Calculated properties

- one W atom on free-standing monolayer 1H-MoSe2 with a vacancy of one Mo and three of its Se neighbours (cut from the upper face): RPBE on r2SCAN+rVV10 geometries (remark: the same calculation in r2SCAN+rVV10 missed its lab check) binding energy (at its deepest site, against the free atom, positive if bound) 7.88 eV, energy relative to the free atom (at the transition state for passing through) -5.19 eV, energy relative to an adatom on the pristine sheet (at its deepest site) -6.90 eV, energy relative to an adatom on the pristine sheet (at the transition state for passing through) -4.21 eV
- InGaZnO₄ (amorphous, quench rate = 3 K/ps), O atom (bonded to 3 In and 1 Ga; 2.95 Å from the defect) at an O vacancy holding one H (charge -1; as H on metal; the missing O was bonded to 2 Ga and 2 Zn; nearest metals Zn at 1.3 Å, Zn at 1.6 Å, Ga at 2.3 Å, In at 2.8 Å and Ga at 3.2 Å): HSE06 on r2SCAN geometries (remark: such values missed their lab check; a learned potential made the glass; it may ionize in a larger cell; metals trap two of the electrons, and in HSE06 such forms are almost never as stable as charge +1) quadrupole coupling C_Q of ¹⁷O -2.62 MHz
- clean p(2×2)-reconstructed Ge(100) surface with asymmetric (buckled) dimers after uptake of 0.8 HCl/nm², simulation cell with a 1.28 nm² cross-section parallel to the surface: r2SCAN+rVV10 mean Bader charge (added Cl bonded to 1 Ge) -0.57 e, mean Cl-Ge bond length (added Cl bonded to 1 Ge) 2.190 Å
- glassy Ru₅₀Ti₅₀, non-spin-polarized: RPBE on rescaled r2SCAN cells (remark: not checked against measurements; a learned potential made the glass) density 7.88 g/cm³
- Σ3 (112)[1-10] symmetric tilt grain boundary in L12 Al3Sc: DFT (r2SCAN) (remark: not checked against measurements; the cut leaves faces that lie above the crystal's plain ones) work of separation 2.40 J/m²
- oxidative addition reaction IrCl(CO)₃ + NH₃ → IrH(NH₂)Cl(CO)₃ in the gas phase: CCSD(T)//ωB97X-D3(BJ) (remark: the same calculation in ωB97M-V missed its lab check on activation energies; its basis overbinds saddles with such heavy atoms, so the barrier is probably too low) activation enthalpy at 298 K (from separated reactants, singlet path) 166.2 kJ/mol
- CHC(O)O(ads) → CO₂(ads) + CH(ads) on Rh(211): r2SCAN+rVV10//rev-vdW-DF2 (remark: the same calculation in rev-vdW-DF2 missed its lab check; the slab's lower magnetic state isn't used) activation barrier from the adsorbed reactant 0.69 eV
- gaseous AlH(AsH3), name: (arsine)hydridoaluminium: binary-encounter-Bethe (BEB) theory on Hartree-Fock orbitals with an ωB97M-V threshold (remark: not checked against measurements) peak total electron-impact ionization cross section 10.2 Å², electron energy at the peak of the ionization cross section 49 eV